crystal, case, method, remark, result
fcc Rh(110) slab with one C adsorbate atom per surface supercell, simulation cell covering 123 Å² of surface, PBEsol + Boltzmann transport, the same calculation in r2SCAN missed its lab check, "1 − p, with p the Fuchs specularity parameter (0 for specular reflection) 0.608; resistivity increase due to surface scattering times film thickness, per surface, for thick films, averaged over the direction of current flow 3.65 μΩ cm nm; surface-scattering contribution to the resistivity–thickness product per surface, thick-film limit, current along [1-10] 3.02 μΩ cm nm; surface-scattering contribution to the resistivity–thickness product per surface, thick-film limit, current along [001] 4.28 μΩ cm nm; per-defect diffuse scattering cross section 15.6 Å²; defect-induced increase in the resistivity-thickness product, scaled to a defect density of 1 nm⁻² 0.94 μΩ cm nm"
"uncoated, contaminant-free fcc Ir(511) with an atomically flat surface", 1×1 lateral periodicity, LAK + Boltzmann transport, the same calculation in r2SCAN missed its lab check, "1 − p, with p the Fuchs specularity parameter (0 for specular reflection) 0.684; resistivity increase due to surface scattering times film thickness, per surface, for thick films, averaged over the direction of current flow 5.17 μΩ cm nm; surface-scattering contribution to the resistivity–thickness product per surface, thick-film limit, current along [01-1] 3.77 μΩ cm nm; surface-scattering contribution to the resistivity–thickness product per surface, thick-film limit, current along [2-5-5] 6.56 μΩ cm nm; fraction of drift momentum lost in electron scattering, 1 - p, before relaxation (0 if specular) 0.666; (ρ − ρ_bulk)·d per surface of a thick film in the fully diffuse limit 7.56 μΩ cm nm"
Al-terminated θ-CuAl2(110) with one adsorbed Al atom per cell, "cut with its top layer 1.35 Å above the next (Al) layer, termination variant 1, 163 Å² surface cell", PBEsol + Boltzmann transport, the same calculation in r2SCAN missed its lab check on pure metals, "1 − p, with p the Fuchs specularity parameter (0 for specular reflection) 0.460; resistivity increase due to surface scattering times film thickness, per surface, for thick films, averaged over the direction of current flow 5.74 μΩ cm nm; surface-scattering contribution to the resistivity–thickness product per surface, thick-film limit, current along [001] 4.96 μΩ cm nm; surface-scattering contribution to the resistivity–thickness product per surface, thick-film limit, current along [1-10] 6.54 μΩ cm nm; per-defect diffuse scattering cross section 13.7 Å²; defect-induced increase in the resistivity-thickness product, scaled to a defect density of 1 nm⁻² 1.71 μΩ cm nm"
CsCl-type NiAl(110) + 1 adsorbed Ni atom per cell, simulation cell covering 93 Å² of surface, LAK + Boltzmann transport, the same calculation in r2SCAN missed its lab check on pure metals, "1 − p, with p the Fuchs specularity parameter (0 for specular reflection) 0.400; resistivity increase due to surface scattering times film thickness, per surface, for thick films, averaged over the direction of current flow 5.56 μΩ cm nm; surface-scattering contribution to the resistivity–thickness product per surface, thick-film limit, current along [001] 4.38 μΩ cm nm; surface-scattering contribution to the resistivity–thickness product per surface, thick-film limit, current along [1-10] 6.74 μΩ cm nm; per-defect diffuse scattering cross section 16.1 Å²; defect-induced increase in the resistivity-thickness product, scaled to a defect density of 1 nm⁻² 2.25 μΩ cm nm"
"pristine, atomically flat bcc Mo(411)", 1×1 lateral periodicity, r²SCAN + Boltzmann transport, this method missed its lab check, "1 − p, with p the Fuchs specularity parameter (0 for specular reflection) 0.573; resistivity increase due to surface scattering times film thickness, per surface, for thick films, averaged over the direction of current flow 7.10 μΩ cm nm; surface-scattering contribution to the resistivity–thickness product per surface, thick-film limit, current along [01-1] 8.17 μΩ cm nm; surface-scattering contribution to the resistivity–thickness product per surface, thick-film limit, current along [1-2-2] 6.02 μΩ cm nm; fraction of drift momentum lost in electron scattering, 1 - p, before relaxation (0 if specular) 0.543; (ρ − ρ_bulk)·d per surface of a thick film in the fully diffuse limit 12.39 μΩ cm nm"
MnP-type NiSi(010) + 1 adsorbed O atom per cell, simulation cell covering 114 Å² of surface, PBEsol + Boltzmann transport, the same calculation in r2SCAN missed its lab check on pure metals, "1 − p, with p the Fuchs specularity parameter (0 for specular reflection) 0.705; resistivity increase due to surface scattering times film thickness, per surface, for thick films, averaged over the direction of current flow 15.33 μΩ cm nm; surface-scattering contribution to the resistivity–thickness product per surface, thick-film limit, current along [100] 11.91 μΩ cm nm; surface-scattering contribution to the resistivity–thickness product per surface, thick-film limit, current along [001] 18.76 μΩ cm nm; per-defect diffuse scattering cross section 35.5 Å²; defect-induced increase in the resistivity-thickness product, scaled to a defect density of 1 nm⁻² 7.72 μΩ cm nm"
bcc W(100) with an ordered adlayer of one H atom per primitive surface cell, primitive surface cell, PBEsol with spin–orbit coupling + Boltzmann transport, the same calculation in r2SCAN missed its lab check; the bare face reconstructs in a wider cell; the layer's order was imposed; the layer has no moiré or disorder to scatter from, "1 − p, with p the Fuchs specularity parameter (0 for specular reflection) 0.731; (ρ − ρ_bulk)·d per surface of a thick film 14.77 μΩ cm nm"
Si-terminated fluorite CoSi2(111) with one surface Si vacancy per cell, "cleaved so that the top layer lies 0.77 Å above the next layer, (Co), surface cell of 147 Å²", r²SCAN + Boltzmann transport, this method missed its lab check on pure metals, "1 − p, with p the Fuchs specularity parameter (0 for specular reflection) 0.704; (ρ − ρ_bulk)·d per surface of a thick film 13.28 μΩ cm nm; per-defect diffuse scattering cross section 57.3 Å²; defect-induced increase in the resistivity-thickness product, scaled to a defect density of 1 nm⁻² 10.81 μΩ cm nm"